tetragonal Cs3VOF5 (space group I4mm, no. 107) by r²SCAN+U -> hole mass (in the ab plane) 43 m_e
tetragonal PaCo2Ir (space group P4/mmm, no. 123) by r²SCAN -> mean Bader basin volume (Pa) 17.1 Å³, mean Bader basin volume (Co) 12.0 Å³, mean Bader basin volume (Ir) 18.7 Å³